{"compound": "Ruddlesden-Popper Sr₃Fe₂O₆", "space_group": "I4/mmm, tetragonal", "method": "r2SCAN meta-GGA", "largest site-resolved magnetic moment [Bohr magnetons]": 3.57, "saturation magnetisation μ_0M_s [T]": 0.00, "FM stabilisation energy against the most favourable competing order [meV per magnetic atom]": -265}
{"compound": "Cu₅GaSi₂Se₈", "space_group": "P1, triclinic", "method": "r2SCANh", "formation energy [eV/atom]": -0.44}
{"compound": "ZnHfN₂", "space_group": "Pna2₁, orthorhombic", "method": "r2SCAN meta-GGA", "D_calc [g cm⁻³]": 8.44, "formation energy with respect to competing phases [meV atom⁻¹]": 56, "cohesive energy (E_coh) [eV/atom]": 5.47}
{"compound": "Ta3B4", "space_group": "Immm", "system": "(001) surface", "method": "r2SCAN meta-GGA", "surface energy σ [J/m^2]": 3.74}
{"compound": "Nd₂Ni₂In (011)", "space_group": "Immm, orthorhombic", "system": "spin polarisation off", "method": "r2SCAN meta-GGA", "surface energy σ [J/m^2]": 1.14}
{"compound": "HfS₃", "space_group": "P2₁/m, monoclinic", "method": "r2SCAN+rVV10", "shallow-donor binding energy in the hydrogenic effective-mass approximation [meV]": 211.9, "effective Bohr radius of a hydrogenic donor [Å]": 3.5, "static dielectric constant for point-charge screening": 9.4}
{"compound": "Os₃As₂S₄", "space_group": "P2₁/c, monoclinic", "system": "temperature: 300", "method": "HSE06 hybrid DFT", "lattice contribution to the thermal conductivity at room temperature, maximum over all directions (Boltzmann transport, HSE06) [W m-1 K-1]": 31.51, "mean phonon thermal conductivity κph at room temperature for isotopically pure material (Boltzmann transport, HSE06) [W m-1 K-1]": 30.30, "proportion of heat-carrying phonon scattering due to 4-phonon interactions at room temperature (Peierls-Boltzmann equation, HSE06 hybrid functional) [%]": 1.7, "thermal-conductivity-weighted median phonon mean free path at room temperature from HSE06 BTE calculations [nm]": 164.2, "κph(300 K) along a from HSE06 Boltzmann transport calculations [W m-1 K-1]": 28.21, "lattice thermal conductivity κb at room temperature from HSE06 BTE calculations [W m-1 K-1]": 30.51}
{"compound": "ZnGa₂S₄", "space_group": "Pnma, orthorhombic", "method": "HSE06+D3", "volume per atom [Å³/atom]": 20.7}